First-principles data

Q: What does r²SCAN+D3(BJ) give for rhombohedral CdCaAsCl (R-3m)?
A: The hole effective mass (harmonic mean over directions) is 0.354 mₑ.

Q: What does hybrid DFT (HSE06) give for triclinic Li4Si2SeS5 (P1)?
A: The computed VBM–CBM gap is 4.3 eV.